FeCl3, sheet; DFT (r2SCAN) (remark: not the ground state); EA 6.51 eV
In<sub>7</sub>PAs<sub>3</sub>Sb<sub>3</sub> (Imm2); PET-OMAD-S (machine-learned potential); average volume per atom 30.4 Å^3/atom
Al<sub>5</sub>P<sub>3</sub>As<sub>2</sub> (R3m), uniaxial [0001] strain of -1%; GFN1-xTB (tight binding); E<sub>strained</sub> − E<sub>unstrained</sub> 0.755 meV/atom; uniaxial tensile stress (negative in compression) -1.135 GPa
Ca<sub>6</sub>ZrO<sub>8</sub> (Fm-3m); DFT-PBEsol; electron effective mass 0.71 m0
TiPtPd2Ge2 (P2/m), on the lattice of ZrPtPd2Ge2; DFT (r2SCAN); density of states N(E) averaged over approximately E<sub>F</sub> ± 0.4 eV 0.656 states/eV per atom
SnSiO<sub>4</sub> (P-6m2); DFT (r2SCAN); theoretical direct band gap 3.563 eV
CaF2-type PtGa<sub>2</sub>, under biaxial strain of +1.6% in the (001) plane; DFT-PBE; minimum optical phonon frequency ω<sub>min</sub> at the Γ point (imaginary modes negative) 147.9 cm⁻¹
ZnHgSeTe (R3m); SevenNet-0 (machine-learned potential); minimum optical phonon frequency ω<sub>min</sub> at the Γ point (imaginary modes negative) 34.13 cm⁻¹
NbTiV<sub>2</sub>Si<sub>4</sub> (Pmmm); PET-MAD-S 1.6 (machine-learned potential); minimum optical phonon frequency ω<sub>min</sub> at the Γ point (imaginary modes negative) 56.45 cm⁻¹
In<sub>2</sub>NAs (P3m1); DFT (LDA); average volume per atom 20.7 Å^3/atom
AuAlPt<sub>2</sub>F<sub>12</sub> (P-1); DFT-PBEsol; direction-averaged hole mass m<sub>h</sub> (harmonic mean) 2.921 m0
chalcopyrite copper indium selenide (I-42d), under biaxial strain of +3% in the (001) plane; DFT-PBEsol; E<sub>strained</sub> − E<sub>unstrained</sub> 7.778 meV/atom; direction-averaged in-plane stress σ<sub>ip</sub> (positive for tension) 1.741 GPa
Ti<sub>2</sub>CN (R-3m); DFT-PBE; unit-cell edge length a 3.033 Å; cell length c 14.90 Å; ρ 5.108 g/cm3; mean distance to the closest neighbouring atom 2.144 Å; minimum first-shell distance around N 2.153 Å; maximum distance from N to its first-shell neighbors 2.153 Å
Na<sub>3</sub>V<sub>5</sub>O<sub>14</sub> (P31m); DFT (r2SCAN); maximum atom-resolved spin moment 0.000 μB
GeSi<sub>2</sub>O<sub>6</sub> (C222), under biaxial strain of +1% in the (100) plane; PET-OMat-S (machine-learned potential); E<sub>strained</sub> − E<sub>unstrained</sub> 1.548 meV/atom; direction-averaged in-plane stress σ<sub>ip</sub> (positive for tension) 1.656 GPa
PbZnSeTe (R3m); DFT (r2SCAN); electron effective mass 0.44 m0